At the LDA on r²SCAN geometries level, the γ-line for a rigid shift of 1/2[110] on the (001) plane of Ag (silver) in No. 225 (remark: not checked against measurements) shows a unstable stacking fault energy (relaxed only along the normal) of 569 mJ/m².
According to LDA on r²SCAN geometries, the γ-line for a rigid shift of 1/3[11-2-3] on the (01-11) plane of HfB2 (hafnium diboride) in No. 191 (between atomic planes 1.43 Å apart) (remark: not checked against measurements) has a unstable stacking fault energy (relaxed only along the normal) of 4650 mJ/m².